First-principles data

An ordered monolayer of the phosphonic acid C2H7O3P (R-PO(OH)2 → RPO3H* + ½ H2, R = ethyl) on bare Mo(110) (4.77 molecules per nm², 1 per cell) was studied in r2SCAN+rVV10 on rev-vdW-DF2 geometries (remark: not checked against measurements), where its energy of reaction per attached molecule starting from the unfunctionalised substrate and the gas (negative if downhill) equals -3.18 eV and its bare-surface work function Φ<sub>0</sub> equals 4.76 eV.